Formula	Space group	Functional	Calculated E_gap [eV]
monoclinic Hf₂Se₂Te₄Ti	C2/m, no. 12	vdW-DF3-opt2	0.00